Simulation summary

crystal; symmetry; system; functional; lowest optical-branch frequency at the BZ center (negative for an imaginary mode) [cm⁻¹]
F6GaInSn; P3, trigonal; -; rVV10; 59.49
L10 NiFe; P4/mmm; +0.5% biaxial strain in the (110) plane; vdW-DF2; 169.7
YFe2Ga2C; P4/mmm; +3% biaxial strain in the (001) plane; r2SCAN; 133.3
chalcopyrite magnesium silicon arsenide; -; (001) in-plane biaxial strain of +1.5%; LDA; 74.81
SrN2 (strontium diazenide); C2/c, monoclinic; -; PBEsol; 116.2
As4GaIn3; P-4m2, tetragonal; -; PBEsol; 45.14
Rh2CuV; Fm-3m; -; HSE06; 184.3
GeSi8C; R3m; -; HSE06; 74.58